At the TASK level, a Sn(Ga) center (site 3 of 4) in As1 Ga2 In2 P3 [P1, no. 1] (1 in 8) shows a calculated gap between filled and empty levels of 0.000 eV.

At the MACE-MPA-0 (machine-learned potential) level, In1 N5 Sc2 Y2 [C2, no. 5] shows a volume of 13.1 Å³ per atom.

At the DFT-LDA level, HfBi3 [Cmcm] shows a volume of 26.8 Å³ per atom.

According to HSE06 hybrid DFT, a (010)-oriented film of Gd1 Si1 (about 8 Å thick) has a density of states within about 0.2 eV of the Fermi level of 0.283 states/eV per atom, a spin polarisation near the Fermi level of 61.90 % and a largest spin moment on one atom of 7.312 μB.

According to r2SCAN meta-GGA, Ca2NiSi3 [P-62m] has a volume of 19.6 Å³ per atom.

At the DFT (PBEsol) level, Ca2MnPt4Ga3 [P-4m2] shows a density of states within about 0.4 eV of the Fermi level of 0.453 states/eV per atom, a spin polarisation near the Fermi level of -11.67 % and a largest spin moment on one atom of 3.706 μB.

According to DFT (PBEsol), a (001) film of Na2TiO3 (about 8 Å thick) has a lattice constant a of 6.459 Å, a lattice constant b of 9.913 Å, a mean distance to the nearest neighbour of 1.947 Å and a height between the outermost atoms of 7.259 Å.

At the HSE12s level, C1 In2 Ti4 [I4_1/amd, no. 141] shows a density of states within about 0.4 eV of the Fermi level of 0.579 states/eV per atom.

According to r2SCAN meta-GGA, Ba4 Bi4 Ga3 In1 [P3m1, no. 156] has a mean electron mass of 0.33 electron masses.

According to DFT (PBEsol), a (11-20)-oriented film of Ag3 Pt1 (about 8 Å thick ({110} on the underlying cubic axes), with Mg for the outermost Ag) has a work function of 3.61 eV.

According to DFT (PBEsol), Al7 Ca3 Mg2 [C2/m, no. 12] has an energy of formation of -0.23 eV per atom.

At the r2SCAN meta-GGA level, Cr2 Mo1 N4 Nb1 [P3m1, no. 156] shows a lattice constant a of 2.799 Å and a lattice constant c of 10.88 Å.

At the PET-MAD-S 1.6 (machine-learned potential) level, PtPd2Ge4 [R-3m] shows an energy of formation of -0.29 eV per atom.

According to DFT (PBEsol), a neutral La vacancy (site 2 of 2) in La3GeSe2 [Immm] (30-atom cell) has a density of states within about 0.4 eV of the Fermi level of 0.364 states/eV per atom.

According to PET-MAD-S 1.6 (machine-learned potential), Al1 Pd1 Rh1 Zn1 (110) [P4mm, no. 99] (4.3 Å film) has a surface energy of 1.74 J/m².

At the DFT-LDA level, Ge1 Si1 (001) [C2/m, no. 12] (20.1 Å film, hydrogen-capped) (remark: doubtful: the cell's symmetry or starting geometry may have kept it from a lower structure) shows a calculated smallest direct gap of 0.977 eV.

According to AM05, Ag1 Al8 Au4 Pt3 [P1, no. 1] has a density of states within about 0.4 eV of the Fermi level of 0.209 states/eV per atom.

At the HSEsol level, Se substituting for Sb (site 2 of 2) in Y6As2Sb3Bi [P-1] (1 in 12) shows a density of states within about 0.4 eV of the Fermi level of 0.110 states/eV per atom.

According to SCAN+rVV10, Cu1 Ni1 Si2 Zr1 (100) [I-4m2, no. 119] (5.6 Å film) has a work function of 4.68 eV.

According to PET-OMAD-S (machine-learned potential), N2 S2 Sr5 (010) [C2/m, no. 12] (9.7 Å film) has a surface energy of 0.62 J/m².

According to HSE06 hybrid DFT, Mo4 Rh5 Zn1 (110) [P4/mmm, no. 123] (7.7 Å film) has a calculated band gap of 0.00 eV.

According to SCAN+rVV10, Bi2 In1 Te4 [R-3m, no. 166] has a calculated band gap of 0.00 eV.

At the HISS level, Ga2 Ir2 Ta2 Zr1 (10-11) [R-3m, no. 166] (11.1 Å film) shows a work function of 4.56 eV.

According to rMS-RPBEl, Ni3 Si3 Y1 [I4/mmm, no. 139] has a density of states within about 0.4 eV of the Fermi level of 0.360 states/eV per atom.

At the BEEF-vdW level, a neutral Vac(Fe) center in Fe1 V2 W1 [Fm-3m, no. 225] (32-atom cell) (remark: doubtful: the average over energy may be far from the value at the Fermi level itself, and can even change the other way) shows a density of states within about 0.4 eV of the Fermi level of 0.801 states/eV per atom.

At the mBEEF level, Pt8 Sn1 (001) [I4/mmm, no. 139] (7.9 Å film) (remark: doubtful: it includes the strain energy of another functional's geometry) shows a surface energy of 1.75 J/m².

According to PET-OMAD-S (machine-learned potential), Nb substituting for Hf (site 1 of 2) in Hf4Zr2C5 [R-3m] (1 in 12) has a substitution energy of 0.01 eV.

At the rVV10 level, an isolated sheet of Ni1 S3 Sn1 Ti1 [P2_1/m, no. 11] (3 layers) shows a work function of 4.03 eV.

According to HSE06 hybrid DFT, rock-salt PbPo (001) (6.6 Å film) has an ionization potential of 4.61 eV.

According to r²SCAN+rVV10, Al1 O4 W1 (010) [Cmmm, no. 65] (13.3 Å film) has a surface energy of 1.21 J/m².

At the DFT (PBEsol) level, Ag1 Ga1 O1 S1 (001) [P2_1/c, no. 14] (5.8 Å film) shows a mean distance to the nearest neighbour of 2.029 Å, a distance between the film's outermost nuclei of 5.056 Å and a shortest distance between two atoms of 1.747 Å.

According to HISS, the (110) surface of La2O [P4/mmm] (5.1 Å film) has a density of states within about 0.2 eV of the Fermi level of 0.608 states/eV per atom.